crystal	system	theory	remark	intrinsic-atomic-orbital (IAO) charge of Si (ground state) [e]
Si₄O₅N₂/Si(001) interface	Si atom (bonded to 1 H at 1.47 Å, 1 N at 1.71 Å and 2 Si at 2.33 to 2.35 Å; bonded to the added H; 1.2 Å into the Si from the interface) at interstitial H (charge 0; spin moment 1 μB; at the interface) in a stack	HSE06	one small model of the interface; atoms move off their sites	0.58
pseudomorphic Si0.5Ge0.5 on Si(001)	Si atom (bonded to 3 Si at 2.34 to 2.48 Å; 2.0 Å from the defect's centre; 7.7 Å into the Si0.5Ge0.5 from the other interface) at a Ge vacancy (charge 0; 7.8 Å into the Si0.5Ge0.5 from the interface) in a stack	HSE06	one small model of the interface	-0.02
SiO₂ on the {0001} faces of 4H-SiC	Si atom (bonded to 4 C at 1.84 to 1.88 Å; bonded to the added C; 5.8 Å into the 4H-SiC from the interface at the Si face (0001) of 4H-SiC) at interstitial C (charge +1; spin moment 1 μB; 6.8 Å into the 4H-SiC from the interface at the Si face (0001) of 4H-SiC) in a stack	HSE06	one small model of the interface	1.10
Si(001)–SiO₂ interface model 3	Si atom (bonded to 4 Si at 2.45 to 2.50 Å; 1.7 Å from the defect's centre; 3.4 Å into the Si from the interface) at a Si vacancy with added H (charge -1; 3.0 Å into the Si from the interface) in a stack	HSE06	one small model of the interface; atoms move off their sites	-0.08
model 2 of an amorphous SiO₂ film on amorphous InGaZnO₄	Si atom (bonded to 3 O at 1.59 to 1.60 Å and 1 F at 1.61 Å; bonded to the added F; 3.4 Å into the amorphous SiO2 from the interface) at an O vacancy with added 2 F (charge 0; 1.8 Å into the amorphous SiO2 from the interface) in a stack	HSE06	one small model of the interface	1.89